{"formula": "cubic BN (F-43m) with Ge on 3.12% of the N sites (2.7×10²¹ cm⁻³)", "case": "periodic array of neutral dopants, at the undoped r2SCAN lattice, site symmetry 3m, no spin-orbit coupling", "xc": "HSE06 on r²SCAN geometries", "remark": "not checked against measurements; another form is close in energy, and other methods may prefer it", "band velocity relative to the undoped band's, corrected for the dopant array's band folding, valence band, at the level one hole per dopant would reach": 0.84, "percentage of spectral weight left in the unfolded valence band at the level reached if each dopant contributed one hole [%]": 69, "atom-projected Ge fraction of the valence band at EF for a hole density equal to the dopant density [%]": 1.6, "share of the band on the replaced atom before doping, valence band, at the level that one hole per dopant would reach [%]": 2.6}
{"formula": "Si(CH3)(OH)2–OSiH3 + OH⁻(aq) (Si–O cleavage, low-k SiCOH cluster model)", "case": "1 explicit waters beyond the reactants, c(etchant) = 1 mol/L, associative", "xc": "ωB97M-V/SMD//B3LYP-D4", "remark": "this method missed its lab check; with so few waters the barrier may be far off", "gas-phase electronic contribution to the activation free energy at 25 °C [kJ/mol]": 22.0, "contribution of implicit solvation to the free energy of activation at 25 °C [kJ/mol]": 27.9, "zero-point energy contribution to the Gibbs free energy of activation at 25 °C [kJ/mol]": -1.8, "thermal correction to ΔH‡ at 25 °C (ZPE not included) [kJ/mol]": -2.9, "contribution of the entropy of activation to ΔG‡ at 25 °C (−TΔS‡) [kJ/mol]": 7.7}
{"formula": "α-quartz SiO2 (10-10) slab, vicinal silanol coverage 7.6 nm⁻²", "case": "etch step (*O)2SiF2 + HF(g) + H2O(g) → (*O)SiF3 + *OH + H2O(g) (HF breaking the Si-O back bond, with H2O as the proton's relay; once the site has reacted with 1 HF), 1.31 nm² surface cell", "xc": "r²SCAN+rVV10", "zero-point vibrational energy (ZPVE) correction to the barrier height from the adsorbed state [eV]": 0.03, "ZPE correction to the transition-state energy relative to the separated reactants [eV]": 0.20, "ZPE correction to the coadsorption energy of both molecules before reaction [eV]": 0.17, "ZPE(separated products) − ZPE(separated reactants) [eV]": 0.10}
{"formula": "pristine Pd(111)", "case": "surface Pd atom (bonded to 9 Pd, and to Si of the adsorbate; level with the adsorbate-free surface's top heavy atom; one of 2 alike) beside reacted SiH2I2 (split into SiH (on Pd), H (on Pd) and 2 × I (on Pd)), 0.95 nm⁻² coverage", "xc": "PBEsol ΔSCF on r²SCAN+rVV10 geometries", "remark": "its lab check passed, but had no case like this; other products may be lower", "Pd 3d5/2 core-level binding energy relative to EF (calibrated against one experimental peak) [eV]": 335.70, "Pd 3d5/2 binding energy shift relative to the substrate peak [eV]": 0.62}
{"formula": "solid Gd(C10H10F7O2)3(bipy) (C10H10F7O2 has SMILES CC(C)(C)C(=O)C=C([O-])C(F)(F)C(F)(F)C(F)(F)F)", "case": "hypothetical P21/c molecular crystal with 4 formula units in the primitive cell, packing taken from the Dy analog", "xc": "PBE0-D4//rev-vdW-DF2", "remark": "the same calculation in rev-vdW-DF2 missed its lab check on differences between like compounds", "vibrationless sublimation energy Δ_subE at 0 K [kJ/mol]": 160.2, "sublimation enthalpy at 298 K from the static energy with a −2RT correction [kJ/mol]": 155.3, "D4 dispersion correction to the static sublimation energy [kJ/mol]": 178.5}
{"formula": "Ru2Al3", "sg": "I4/mmm", "case": "Os diffusion via vacancies, Al sublattice, paired with V_Al, rich limits at the elemental references or the onset of spontaneous vacancy formation, other compounds not considered", "xc": "r²SCAN", "remark": "this method missed its lab check; an upper bound; diffusion in real samples may be far faster", "activation energy for diffusion including vacancy formation in the ruthenium-rich limit [eV]": 2.68, "activation energy for diffusion including vacancy formation in the aluminum-rich limit [eV]": 3.96}
{"formula": "near-interface Si-N bond (regular, non-defective) in Si3N4 on polar-face Al0.25Ga0.75N", "case": "1.1 Å into the amorphous Si3N4 from interface 2, the N face, (000-1), of Al0.25Ga0.75N against Si3N4, total charge 0, reaction: Si-N + H2O → Si-OH + H-N", "xc": "HISS", "remark": "one path at one site in one model; the bonds that change differ from those named; an end point may not be fully relaxed; may include a change elsewhere in the stack; more than one step, with one saddle converged; not checked against measurements", "TS energy referenced to the separated reactants, neutral site and gas-phase H2O [eV]": 1.86}
{"formula": "solid Fe(C6H4N)(C5H5) (C6H4N has SMILES [N-]=C=C1C=CC=C1)", "case": "crystalline molecular solid of P212121 symmetry, 4 formula units per primitive unit cell", "xc": "rev-vdW-DF2", "d_avg(Fe–C) [Å]": 2.035, "shortest intermolecular N···H distance [Å]": 2.50, "shortest intermolecular C···H distance [Å]": 2.70, "shortest intermolecular N···C distance [Å]": 3.27}
{"formula": "reaction TiCpCl3* → TiCpCl2* + Cl* on Al-terminated γ-TiAl(110) precovered with 5.8 C2H5 per nm²", "case": "surface cell area 1.37 nm²", "xc": "harmonic transition-state theory on RPBE//rev-vdW-DF2", "remark": "the surface itself rearranges; the layer rearranges into a higher form than its reference, and a lower one may exist; may include a further rebuilding of the surface; a lower path, on which other bonds change too, may exist; may be too fast, as any rise to the separated fragments isn't counted; the reactant is unbound in this method, so this means little", "log₁₀ of the forward rate constant kf (s⁻¹) at 200 °C": -9.5, "log₁₀ of the forward rate constant kf (s⁻¹) at 300 °C": -5.5, "log₁₀ of the forward rate constant kf (s⁻¹) at 400 °C": -2.7}
{"formula": "(0001) surface of β-Si3N4 bearing 6.0 OH and 6.0 NH per square nanometer", "case": "band of the N-H stretch of hydrogen-bonded NH bonded to two Si (2 modes per cell) at the reacting site before the step O-H* + HfCl4 → O-HfCl3* + HCl, cell area 1.5 nm²", "xc": "r²SCAN+rVV10", "remark": "such values missed their lab check in r2SCAN+rVV10", "intensity-weighted harmonic frequency ΣI_iω_i/ΣI_i [1/cm]": 3406, "harmonic frequency ω of the deuterated analog (D for H) [1/cm]": 2488}
{"formula": "InAl7N8", "sg": "Cm", "case": "vanadium incorporated on the In sublattice, ordered alloy", "xc": "r²SCAN with HSE06 band edges", "remark": "this method missed its lab check on levels", "zero-phonon line (ZPL) for hole capture at q = 0 [eV]": 2.60, "relaxation energy for hole capture in charge state 0 [eV]": 0.77, "average phonon energy for hole capture in charge state 0 [meV]": 85, "S (Huang–Rhys, lower bound) for h⁺ capture at q = 0": 9.0, "classical barrier ΔEb for non-radiative hole capture in the 0 charge state [eV]": 1.10, "photoluminescence linewidth at 300 K for recombination of a valence-band hole with the defect in charge state 0 [eV]": 0.62}
{"formula": "the reaction cyclo[CH2CH2CH2CH2CH]* → cyclo[CH2CH2CH2CHCH]* + H* on Ir(100)", "xc": "RPBE//rev-vdW-DF2", "reaction barrier measured from the adsorbed reactant [eV]": 0.32}
{"formula": "initially bare GaN(10-10), after adsorbing 2.0 HBr per nm²", "case": "0.99 nm² cell", "xc": "HSE06//r²SCAN+rVV10", "vacuum level offset between the modified and unmodified surfaces (modified minus unmodified), referenced to the bulk-like region of the slab [eV]": 0.84}
{"formula": "diamond cubic Si", "sg": "Fd-3m", "case": "Zn on Si's site next to interstitial C, net spin 1 μB at charge -1 and 0 μB at charge -2, in a metastable form at charge -1", "xc": "DD-r²SCAN", "remark": "the same atoms are lower as another defect; such barriers missed their lab check, and real ones can be far lower", "classical electron-capture energy barrier from the crossing of the configuration-coordinate curves, initial charge -1 [eV]": 0.01, "Marcus barrier for electron capture in charge state -1 [eV]": 0.01, "Marcus barrier height for hole trapping at the defect with charge -2 [eV]": 2.12}
{"formula": "monoclinic zirconia", "sg": "P21/c", "case": "N-Mg pair (NO–MgZr), charge +3, at a 3-fold site of O, C1 symmetry, local vibrational mode: the 2nd highest of 3, mainly a stretch of O-N", "xc": "r²SCAN", "remark": "its lab check passed, but had no case like this", "ν_harm(¹⁵N) − ν_harm(¹⁴N) for isotopic substitution of the defect N [1/cm]": -25.2, "harmonic isotopic shift on replacing ¹⁶O with ¹⁸O at a site 1.27 Å from the defect's N [1/cm]": -21.0}
{"formula": "amorphous InGaZnO4 with 6.9 OH per nm²", "case": "reaction O-H* + GaMe3 → O-GaMe2* + CH4 (first ligand exchange), 1.16 nm² cell", "xc": "r²SCAN+rVV10", "remark": "one patch of a glass that a learned potential made", "TS bond length of the new H-C bond [Å]": 1.35, "TS bond length of the new Ga-O bond [Å]": 2.98, "saddle-point distance R(O···H) of the bond broken in the reaction [Å]": 1.29, "saddle-point distance R(Ga···C) of the bond broken in the reaction [Å]": 2.22, "lower limit for the imaginary reaction-coordinate frequency of the activated complex [1/cm]": 1038}
{"formula": "hydrogenated amorphous carbon (a-C:H) with 36% H (modelled as C96H54)", "case": "reaction C=C + HBr → C(Br)-CH of one molecule with one C=C bond, at one 1.32 Å bond picked as typical, with the attacked C bonded to 3 C, and the double bond's other C to 3 C at angles of 116° and 126° to the bond, in the product", "xc": "r²SCAN+rVV10", "remark": "the glass is a bond-switching model", "Bader effective charge of the C being attacked [e]": -0.02, "q_Bader of the double bond's other C [e]": -0.01, "Bader charge of the molecule-derived Br [e]": -0.17, "partial charge (Bader) on the transferred H [e]": 0.06}
{"formula": "Ta4N5", "sg": "I4/m", "case": "Mn incorporated on the N sublattice (MnN), energetically preferred site among the inequivalent ones", "xc": "RPBE on r²SCAN geometries", "remark": "not checked against measurements", "solution energy of Mn relative to bulk Mn and N2 [eV]": 2.64}
{"formula": "initially adsorbate-free TiN(100) slab with O added at an areal density of 8.4 nm⁻²", "case": "recoil ejection of TiO from the surface, single trajectory, E_recoil = 16.47 eV, TiO with its bridging ligands kicked collectively along the outward normal, 1 Ti–N + 3 Ti–O + 1 O–Ti bonds to the surface, Ti depth 0.25 Å below the top atom, cell area 0.71 nm², 0 K", "xc": "r²SCAN molecular dynamics", "ΔE_pot at 7.77 fs [eV]": 1.92, "ΔE_pot at 16.13 fs [eV]": 4.34, "ΔE_pot at 25.46 fs [eV]": 6.28, "ΔE_pot at 34.53 fs [eV]": 8.35, "ΔE_pot at 47.79 fs [eV]": 10.00, "ΔE_pot at 62.43 fs [eV]": 10.71}
{"formula": "bare anatase TiO2(101)", "case": "ordered monolayer of the thiol C6H5F9S (R-SH → RS* + H*, R = 1H,1H,2H,2H-perfluorohexyl, H* on a surface anion), 3.45 molecules per nm², 2 per cell", "xc": "rev-vdW-DF2", "remark": "protons moved, so the layer isn't quite the equation's product", "number of gauche defects in the tails [per cell]": 0, "⟨N_bonds⟩ (molecule–surface) [per molecule]": 1, "average distance from the adsorbate's S to the surface Ti atoms it is bonded to [Å]": 2.79}
{"formula": "amorphous oxide of Ga and Zn in the atomic ratio 5:1", "case": "Ga atom (neighbours O at 1.80, 1.83, 1.85 and 1.86 Å; nearest metal Ga at 3.12 Å; 4.22 Å from the defect) at an O vacancy holding one H (charge 0; as H on metal; the missing O was bonded to 3 Ga and 1 Zn; nearest metals Ga at 1.6 Å, Ga at 1.9 Å, Ga at 2.0 Å, Zn at 2.6 Å and Ga at 3.5 Å)", "xc": "LAK on r²SCAN geometries", "remark": "not checked against measurements; a learned potential made the glass; the isotropic part lacks core polarization; this form is never the stable one in HSE06", "⁶⁹Ga Fermi-contact hyperfine constant [MHz]": 99.0, "⁶⁹Ga hyperfine tensor principal component with the smallest absolute value [MHz]": 96.0, "principal value of A(⁶⁹Ga) with the second-largest magnitude [MHz]": 96.0, "gallium-69 principal hyperfine parameter A of largest magnitude [MHz]": 105}
{"formula": "amorphous oxide of In and Ga in the atomic ratio 1:5", "case": "Ga atom (bonded to 5 O at 1.88 to 1.98 Å), undefected host, quenched structure no. 5", "xc": "r²SCAN with semicore states", "remark": "such values missed their lab check; a learned potential made the glass", "C_Q(⁷¹Ga) [MHz]": 24.1}
{"formula": "uncoated wurtzite-phase ZnO (10-10)", "case": "ordered monolayer of the thiol C12H10S (R-SH → RS* + H*, R = biphenyl-4-yl, H* on a surface anion)", "xc": "rev-vdW-DF2", "remark": "not checked against measurements; a small difference, which magnifies errors", "reaction energy per additional molecule as coverage goes from 2.39 to 2.98 nm⁻² (negative if favourable) [eV]": -2.9, "reaction energy per additional molecule as coverage goes from 2.98 to 3.98 nm⁻² (negative if favourable) [eV]": -2.2}
{"formula": "reaction Pt(CH3)2(cod)(g) + 5/2 chd(g) → Pt(s) + 7/2 C6H6(g) + C2H4(g) + C2H2(g) + 11/2 H2(g)", "case": "chd: 1,3-cyclohexadiene, cod: 1,5-cyclooctadiene", "xc": "r²SCAN+rVV10//rev-vdW-DF2", "remark": "this method missed its lab check, putting depositions too far uphill", "electronic reaction energy ΔEr [eV]": 3.44, "reaction free energy ΔG(T = 200 °C, pi = 1 bar for each gas) [eV]": -2.55, "reaction free energy ΔG(T = 300 °C, pi = 1 bar for each gas) [eV]": -3.54, "reaction free energy ΔG(T = 400 °C, pi = 1 bar for each gas) [eV]": -4.54}